When cyclododecasulfur (S) (scheme: MBD, parts: molecules) is calculated with HSE06+MBD (on r2SCAN+rVV10's structures), the lattice energy in HSE06+MBD is 81.8 kJ/mol.